Crystal  Case  Functional  Remark  Result
the gas-phase reaction Zn(C2H5)(dmap) → ZnH(C2H5) + CH3N(CH3)CH2C(CH3)O  dmap: 1-dimethylamino-2-propoxide  rev-vdW-DF2//PBE0-D3(BJ)  the same calculation in ωB97M-V missed its lab check on main-group barriers; the saddle lies below the separated products  ΔH‡(298 K), single step 126.6 kJ/mol
the gas-phase reaction Hhfac → CF3CCC(CF3)O + H2O  Hhfac: hexafluoroacetylacetone (enol), hfac: hexafluoroacetylacetonate  rev-vdW-DF2//PBE0-D3(BJ)  the same calculation in ωB97M-V missed its lab check on main-group barriers  ΔH‡(298 K), single step 338.2 kJ/mol
gas-phase reaction InH2(tBu) → InH3 + Me2C=CH2  -  ωB97M(2)//PBE0-D3(BJ)  not checked against measurements  one-step activation enthalpy at 298 K 151.0 kJ/mol
gas-phase reaction PH2(NEt2) → PH + HNEt2  -  CCSD(T)//PBE0-D3(BJ)  not checked against measurements; the products need a change of spin  one-step activation enthalpy at 298 K 209.8 kJ/mol
the gas-phase reaction Hf(CH3O)(MeCp)2(CH3) + SiH3OH → Hf(OSiH3)(MeCp)2(CH3) + CH3OH  second reactant: a molecular model of a lone silanol, in its smallest model; surface modeled: silica  ωB97M-V//ωB97X-D3(BJ)  not checked against measurements  ΔH‡(298 K) relative to separated reactants on the singlet surface -9.3 kJ/mol
the gas-phase reaction RuO4 + Si(OOH)(OSiH3)3 → RuO3(OOSi(OSiH3)3)(OH)  second reactant: a molecular model of a hydroperoxide; surface modeled: silica  PW6B95-D3(BJ)//ωB97X-D3(BJ)  not checked against measurements  ΔH‡(298 K) relative to separated reactants on the singlet surface 89.2 kJ/mol
the gas-phase reaction Al(CH3CH(CH2)CH3)Cl2 → AlHCl2 + CH3C(CH2)CH3  -  r²SCAN+rVV10//PBE0-D3(BJ)  the same calculation in ωB97M-V missed its lab check on main-group barriers; the saddle lies below the separated products  ΔH‡(298 K), single step 98.5 kJ/mol
gas-phase reaction SiH3(NiPr2) + H2O → SiH2(NiPr2)(OH) + H2  -  CCSD(T)//PBE0-D3(BJ)  not checked against measurements; the barrier from the reactants' complex may be much higher  ΔH^‡ at 298 K for one step, referenced to isolated reactants 139.7 kJ/mol
gas-phase insertion WH2Cp2 + SiH2 → WH(SiH3)Cp2  -  PW6B95-D3(BJ)//ωB97X-D3(BJ)  the same calculation in ωB97M-V missed its lab check on activation energies  ΔH‡(298 K) relative to separated reactants on the singlet surface -90.2 kJ/mol
reaction YCl3(g) + SiH4(g) → Y(SiH3)Cl2(g) + HCl(g)  -  CCSD(T)//ωB97X-D3(BJ)  not checked against measurements; the saddle lies below the separated products; its basis overbinds saddles with such heavy atoms, so the barrier is probably too low  ΔH‡(298 K) relative to separated reactants on the singlet surface 162.3 kJ/mol
the gas-phase protolysis MoO2F2 + N2H4 → MoO2(NH2NH)F + HF  -  PBE0-D3(BJ)//ωB97X-D3(BJ)  the same calculation in ωB97M-V missed its lab check on activation energies; the saddle lies below the separated products  ΔH‡(298 K) relative to separated reactants on the singlet surface 0.9 kJ/mol
gas-phase reaction Ni(Me-amd)2 → NiH(Me-amd) + CH3NC(CH3)NCH2  Me-amd: N,N'-dimethylacetamidinate  PBE0-D3(BJ)//ωB97M-V  the same calculation in ωB97M-V missed its lab check on main-group barriers; the saddle lies below the separated products; a bond opens before this saddle, over an unknown barrier; the products need a change of spin  ΔH‡(298 K), single step 140.0 kJ/mol
gas-phase reaction Ge(tBu)4 → GeH(tBu)3 + Me2C=CH2  -  PBE0-D3(BJ)  not checked against measurements  one-step activation enthalpy at 298 K 374.1 kJ/mol; ΔS^‡ for one step at 298 K, 1 bar 44 J/(mol K)
reaction TaBr5(g) + SiH2Cl2(g) → Ta(SiHCl2)Br4(g) + HBr(g)  -  ωB97M-V//ωB97X-D3(BJ)  not checked against measurements  ΔH‡(298 K) relative to separated reactants on the singlet surface 138.8 kJ/mol
the gas-phase reaction Hf(MeCp)Et3 → Hf(MeCp)HEt2 + C2H4  -  PBE0-D3(BJ)//ωB97M-V  not checked against measurements; the saddle lies below the separated products  one-step activation enthalpy at 298 K 113.5 kJ/mol
gas-phase reaction Ni(CH2CHCH2)2 → Ni + CH2CHCH2CH2CHCH2  -  ωB97M(2)//PBE0-D3(BJ)  the same calculation in ωB97M-V missed its lab check on main-group barriers; the saddle lies below the separated products; the products need a change of spin  ΔH‡(298 K), single step 106.1 kJ/mol
the gas-phase reaction TiCp(NMe2)3 → TiCpH(NMe2)2 + MeN=CH2  -  PBE0-D3(BJ)  not checked against measurements  one-step activation enthalpy at 298 K 210.7 kJ/mol; ΔS^‡ for one step at 298 K, 1 bar -27 J/(mol K)
oxidative addition PtCl2(CO)2(g) + CH3OH(g) → PtH(CH3O)Cl2(CO)2(g)  -  ωB97M-V//ωB97X-D3(BJ)  this method missed its lab check on activation energies  ΔH‡(298 K) relative to separated reactants on the singlet surface 263.3 kJ/mol
abstraction reaction AlH(CH3)2 + Cl → AlH(CH2)(CH3) + HCl in the gas phase  -  CCSD(T)//ωB97X-D3(BJ)  the same calculation in ωB97M-V missed its lab check on activation energies; the saddle lies below the separated products  activation enthalpy at 298 K relative to the separated reactants on the doublet surface -34.5 kJ/mol
gas-phase reaction BiH3 + H2O → BiH2(OH) + H2  -  r²SCAN-D4//PBE0-D3(BJ)  not checked against measurements; the barrier from the reactants' complex may be much higher  ΔH^‡ at 298 K for one step, referenced to isolated reactants 134.2 kJ/mol
gas-phase reaction SiCl3(CH2CH2CH3) + cyclo[OSiH2OSiH2OSiH2] → SiCl2(CH2CH2CH3)(OSiH2OSiH2OSiH2Cl)  second reactant: a molecular model of a siloxane ring of three Si; surface modeled: silica  PBE0-D3(BJ)//ωB97X-D3(BJ)  not checked against measurements; part of the path wasn't followed, so the barrier may be higher  ΔH‡(298 K) relative to separated reactants on the singlet surface 109.6 kJ/mol
gas-phase reaction TeH(nPr) → Te + C3H8  -  r²SCAN-D4//PBE0-D3(BJ)  not checked against measurements; the products need a change of spin  one-step activation enthalpy at 298 K 153.2 kJ/mol
gas-phase reaction Al(CH3)3 + Si(NH2)4 → Al(CH3)2(NH2) + Si(CH3)(NH2)3  second reactant: a molecular model of an amino group; surface modeled: silicon nitride  r²SCAN-D4//ωB97X-D3(BJ)  not checked against measurements  ΔH‡(298 K) relative to separated reactants on the singlet surface 21.0 kJ/mol
gas-phase reaction SiMe3(NHSiMe3) + NH3 → SiMe2(NH2)(NHSiMe3) + CH4  -  r²SCAN-D4//PBE0-D3(BJ)  not checked against measurements; the barrier from the reactants' complex may be much higher  ΔH^‡ at 298 K for one step, referenced to isolated reactants 192.1 kJ/mol
gas-phase reaction CH3CH2SH + Si(OCH3)(OSiH3)3 → CH3OH + Si(OSiH3)3(SCH2CH3)  second reactant: a molecular model of a methoxy group; surface modeled: silica  PBE0-D3(BJ)//ωB97X-D3(BJ)  not checked against measurements  ΔH‡(298 K) relative to separated reactants on the singlet surface 104.4 kJ/mol
the gas-phase reaction SiBr3N(CH3)2 → CH3NCH2 + SiHBr3  -  RPBE//PBE0-D3(BJ)  the same calculation in ωB97M-V missed its lab check on main-group barriers  ΔH‡(298 K), single step 273.3 kJ/mol
gas-phase silylation Ru(CH3)Cp(CO)2 + Si2H6 → Ru(SiH3)Cp(CO)2 + SiH3CH3  -  r²SCAN-D4//ωB97X-D3(BJ)  not checked against measurements; part of the path wasn't followed, so the barrier may be higher  ΔH‡(298 K) relative to separated reactants on the singlet surface 134.7 kJ/mol
gas-phase reaction AlCl2(OEt) → AlHCl2 + MeCHO  -  ωB97M-V//PBE0-D3(BJ)  not checked against measurements; the saddle lies below the separated products  one-step activation enthalpy at 298 K 142.1 kJ/mol; ΔG^‡ for one step at 298 K, 1 bar 145 kJ/mol; ΔG^‡ for one step at 500 K, 1 bar 146 kJ/mol; ΔG^‡ for one step at 700 K, 1 bar 147 kJ/mol
the gas-phase reaction InMe2(OiPr) + NH3 → InMe(NH2)(OiPr) + CH4  -  r²SCAN-D4//PBE0-D3(BJ)  not checked against measurements; the barrier from the reactants' complex may be much higher  ΔH^‡ at 298 K for one step, referenced to isolated reactants 67.6 kJ/mol
gas-phase protolysis RhCp(CO)2 + HCOOH → Rh(HCOO)(CO)2 + CpH  -  r²SCAN-D4//ωB97X-D3(BJ)  the same calculation in ωB97M-V missed its lab check on activation energies; part of the path wasn't followed, so the barrier may be higher  ΔH‡(298 K) relative to separated reactants on the singlet surface 64.9 kJ/mol
the gas-phase reaction ZnCl(NEt2) → ZnHCl + EtN=CHMe  -  CCSD(T)//PBE0-D3(BJ)  not checked against measurements  one-step activation enthalpy at 298 K 172.3 kJ/mol
gas-phase reaction Al(CH3)3 + Si(NH2)(OSiH3)3 → Al(NHSi(OSiH3)3)(CH3)2 + CH4  second reactant: a molecular model of an amino group on oxide; surface modeled: silicon oxynitride  ωB97M-V//ωB97X-D3(BJ)  not checked against measurements  ΔH‡(298 K) relative to separated reactants on the singlet surface 5.6 kJ/mol